Calculated properties

the reaction MoCl5(g) + 5/2 SiH4(g) → Mo(s) + 5/2 SiCl2(g) + 5 H2(g)
functional: RPBE//rev-vdW-DF2
remark: this method missed its lab check, putting depositions too far uphill
reaction energy (electronic): 0.28 eV
reaction free energy at 200 °C with each gas at 1 bar: -2.42 eV
reaction free energy at 300 °C with each gas at 1 bar: -2.93 eV
reaction free energy at 400 °C with each gas at 1 bar: -3.44 eV